Computed values

r²SCAN+rVV10 predicts that polar orthorhombic (Pca21) Hf0.5Zr0.5O2 with N on 3.12% of the anion sites and compensating vacancies on 1.56% of the O sites ((001) film at -2% biaxial strain, one quasi-random Hf16Zr16O61N2 cell, uniform polarization reversal through the tetragonal structure) has an average relative displacement of anions and cations on polarization reversal of 0.561 angstrom and a path-averaged dynamical charge of the anion of -2.04 e.

hybrid DFT (HSE06) predicts that the Nb–Sr complex (NbZr–SrZr) in monoclinic ZrO2 (global-minimum configuration found for each charge state) (remark: not checked against measurements) has a minimum eigenvalue of the elastic dipole tensor P(q = -1), electron chemical potential at the VBM (positive for a defect that expands the host) of 8.1 eV, an elastic dipole P_mid (intermediate eigenvalue, positive for outward expansion of the crystal), charge -1, E_F = VBM of 10.3 eV and a maximum eigenvalue of the elastic dipole tensor P_ij for q = -1 and E_F = E_VBM (positive = expansive) of 17.8 eV.